Computed values

[HISS] Sc3Se2S (Immm), (001) surface, 5.7 Å film: electronic DOS in a window of about ±0.2 eV centered on the Fermi energy = 0.372 states/eV per atom
[OFR2] VPd, (001) film, about 12 Å thick, with Ni for the outermost Pd: electronic DOS in a window of about ±0.2 eV centered on the Fermi energy = 1.279 states/eV per atom